{"compound": "Ni4PdPt", "space_group": "Pmm2", "method": "r2SCAN meta-GGA", "magnetic moment [μB per atom]": 0.68}